{"compound": "BiSbTe₃", "space_group": "R3m, no. 160", "system": "isolated sheet, thickness 1 layer", "method": "r²SCAN+D3(BJ)", "remark": "doubtful", "ionization potential [eV]": 5.22}